[r2SCAN on r2SCAN+rVV10 geometries] a free-standing (100) film of 6 cation layers cut from monoclinic (P21/c) ZrO2, with 4 H2O taken up on each face per 28 Å² cell (remark: not checked against measurements; some molecules are loosely bound and turn easily; sensitive to the arrangement of H): absolute vacuum-level difference between the two surfaces = 0.09 eV
[HSE06 on r2SCAN+rVV10 geometries] vacuum-separated Hf0.5Zr0.5O2 (010) slab containing 6 cation planes and constructed from the non-centrosymmetric orthorhombic structure (space group Pca2_1), P_s along c, interleaved Hf and Zr atomic layers, double-sided NH3 adsorption, 2 per side per 27 Å² cell (remark: not checked against measurements; sensitive to the arrangement of H): absolute vacuum-level difference between the two surfaces = 0.00 eV, ionization potential change ΔI compared with the bare slab (bulk valence band top to vacuum level, both faces averaged) = -3.28 eV
[r2SCAN on r2SCAN+rVV10 geometries] a free-standing (100) film of 6 cation layers cut from polar orthorhombic (Pca21) HfO2, polar axis c, with 2 NH3 taken up on each face per 25 Å² cell (remark: not checked against measurements; it may have no barrier to the lower form; sensitive to the arrangement of H; only metastable): absolute vacuum-level difference between the two surfaces = 0.00 eV
[LDA on r2SCAN+rVV10 geometries] isolated slab of 6 cation layers cut parallel to the (-201) plane of β-Ga2O3 (space group C2/m), planes indexed in a 12.2 × 3.0 × 5.8 Å lattice, (2×1) surface mesh, loading of 4 H2O/45 Å² on each face (remark: not checked against measurements; some molecules are loosely bound and turn easily; sensitive to the arrangement of H): absolute vacuum-level difference between the two surfaces = 0.01 eV
[LDA on r2SCAN+rVV10 geometries] substrate-free TiO2 film (tetragonal rutile, P42/mnm) with (001) orientation and 10 layers of cations, 2×2 supercell, 2 H2O adsorbed on each surface per 84 Å² cell (remark: not checked against measurements; sensitive to the arrangement of H): absolute vacuum-level difference between the two surfaces = 0.00 eV